1. loss of one N atom from adsorbed CH$_3$C(CH$_2$)(CH$_3$)N to the Mo(111) surface, leaving CH$_3$C(CH$_2$)CH$_3$* and N*: optB88-vdW//rev-vdW-DF2 (remark: the same calculation in rev-vdW-DF2 missed its lab check) activation barrier from the adsorbed reactant 0.40 eV
2. reaction Ru(cymene)(tmm)* → Ru(cymene)* + tmm* on Ru(0001) precovered with 10.1 H per nm², 1.59 nm² cell, cymene: p-cymene, tmm: trimethylenemethane: r2SCAN+rVV10//rev-vdW-DF2 (remark: the same calculation in rev-vdW-DF2 missed its lab check on clean surfaces' barriers; the search may have missed a lower arrangement of the layer; the path may rise further; only an estimate, as no saddle converged) activation barrier from the adsorbed reactant 0.10 eV
3. reaction P2* → 2 P* on Ru/Si-terminated CsCl-type RuSi(110): optB88-vdW//rev-vdW-DF2 (remark: the same calculation in rev-vdW-DF2 missed its lab check) activation barrier from the adsorbed reactant 0.41 eV
4. loss of one F atom from adsorbed BHF to the Ir(211) surface, leaving BH* and F*: rev-vdW-DF2 (remark: this method missed its lab check) activation barrier from the adsorbed reactant 0.87 eV
5. CH2CHC(O)CHCHC(ads) → CH2CHC(O)CHCC(ads) + H(ads) on the Rh(211) surface: rev-vdW-DF2 (remark: this method missed its lab check) activation barrier from the adsorbed reactant 0.79 eV
6. reaction AlCpI2* → AlI2* + (Cp)* on Al-terminated θ-CuAl2(001): RPBE//rev-vdW-DF2 (remark: an adsorbate has partly split) activation barrier from the adsorbed reactant 0.77 eV
7. Al(CH$_3$CH(CH$_2$)CH$_3$)(Cp)* → Al(Cp)* + CH$_3$CH(CH$_2$)CH$_3$* on Al/Ni-terminated NiAl(110): RPBE//rev-vdW-DF2 activation barrier from the adsorbed reactant 0.45 eV
8. the reaction CH2NCH* → CH2* + HCN* on Ni/Si-terminated NiSi(010) (axes b < a < c): RPBE//rev-vdW-DF2 activation barrier from the adsorbed reactant 1.18 eV
9. the reaction Al(N(CH3)2)2(Cp)* → Al(N(CH3)2)2* + (Cp)* on Al-terminated Al3Ti(110): optB88-vdW//rev-vdW-DF2 (remark: the same calculation in rev-vdW-DF2 missed its lab check; the barrier may be too low, as DFT didn't follow the whole path) activation barrier from the adsorbed reactant 0.48 eV, energy of the transition state relative to the gas-phase reactant -2.25 eV
10. the reaction Si(CH3)(CHCH2)* → SiCHCH2* + CH3* on Cu(111): r2SCAN+rVV10//rev-vdW-DF2 (remark: the same calculation in rev-vdW-DF2 missed its lab check) activation barrier from the adsorbed reactant 1.32 eV
11. loss of one H atom from adsorbed CH$_3$CC to the W(110) surface, leaving CH$_2$CC* and H*: RPBE//rev-vdW-DF2 activation barrier from the adsorbed reactant 0.84 eV
12. elementary step SiF$_2$I$_2$* + * → SiF$_2$I* + I* on tetragonal MoSi$_2$(112) with Si termination: r2SCAN+rVV10//rev-vdW-DF2 (remark: the same calculation in rev-vdW-DF2 missed its lab check) activation barrier from the adsorbed reactant 0.31 eV, energy of the transition state relative to the gas-phase reactant -0.25 eV
13. AlClI(ads) → AlI(ads) + Cl(ads) on Al$_3$Sc(111) with mixed Al/Sc termination: optB88-vdW//rev-vdW-DF2 (remark: the same calculation in rev-vdW-DF2 missed its lab check) activation barrier from the adsorbed reactant 0.21 eV
14. the reaction Ti(HN(CH3)2)(N(CH3)2)(NH2)* → Ti(N(CH3)2)(NH2)* + HN(CH3)2* on N/Ti-terminated TiN(100): RPBE//rev-vdW-DF2 activation barrier from the adsorbed reactant 0.51 eV
15. reaction Ti(Cp)* → Ti(cyclo[CCHCHCHCH])* + H* on Si/Ti-terminated C54-TiSi2(131) (axes a < b < c): rev-vdW-DF2 (remark: this method missed its lab check) activation barrier from the adsorbed reactant 0.92 eV
16. reaction PF* → F* + P* on Mo/N-terminated β-Mo2N(001): r2SCAN+rVV10//rev-vdW-DF2 (remark: the same calculation in rev-vdW-DF2 missed its lab check; the saddle is mainly another motion than the bond's breaking) activation barrier from the adsorbed reactant 0.40 eV